Simulation summary

4H-SiC (0001) bearing a single OH on each uppermost Si atom, ordered monolayer of the aminosilane C15H35NSi (O-H* + R-SiMe2(NMe2) → O-SiMe2R* + HNMe2, R = undecyl), coverage 3.05 molecules nm⁻², 1 per surface cell | optB88-vdW on rev-vdW-DF2 geometries (remark: not checked against measurements; on the hexagonally stacked one of this polytype's two terraces; the reference surface relaxed to a lower form) | ΔE_rxn per molecule (vs uncoated surface + gas, negative if favourable) -1.29 eV
amorphous gallium zinc oxide with an atomic Ga:Zn ratio of 5:1, interstitial H (charge -1; with two electrons trapped on metals) | DFT-r2SCAN (remark: not checked against measurements; a learned potential made the glass; without the cell's charged background, about 0.2 eV higher per unit of positive charge; with the core hole its sign may differ; some sites may ionize in a larger cell; some sites aren't minima in HSE06; most sites include a lasting rearrangement of the glass) | initial-state O 1s binding energy shift (averaged over non-hydroxyl O within 4 Å of the defect, relative to the same atoms in the defect-free structure, mean of 36 sites) -0.07 eV | initial-state O 1s core-level shift (CLS) in binding energy, averaged over non-OH O within a 4 Å radius of the defect versus the same atoms in the pristine host, lowest among 36 defect sites -0.33 eV | highest of 36 per-site averages of the initial-state O 1s XPS binding energy shift for non-hydroxyl oxygen within 4 Å of the defect, with respect to the same atoms in its absence 0.15 eV
w-Zn0.67Mg0.33O with 12.5% Sc and 6.25% compensating vacancies on the cation sublattice, zero pressure, one Zn23Mg16Sc6O48 SQS | r2SCAN+rVV10 | effective coordination number of Zn 3.9 | average bond length of Zn 1.971 Å | effective coordination number of Mg 4.0 | average bond length of Mg 1.975 Å | effective coordination number of Sc 4.2 | average bond length of Sc 2.017 Å
gas-phase oxidative-addition TS for PtCl2(CO) + Cl2 → PtCl4(CO), reaction path with 2S+1 = 1 | ωB97X-D3(BJ) (remark: spin-contaminated) | Cl···Cl distance (breaking bond) 2.28 Å | Mayer bond order of the breaking Cl-Cl bond 0.69 | Pt-Cl bond distance, shorter forming bond 2.32 Å | Mayer bond order of the shorter incipient Pt-Cl bond 0.60 | interatomic distance of the longer forming Pt-Cl bond 2.58 Å | Mayer bond order of the longer nascent Pt–Cl bond 0.41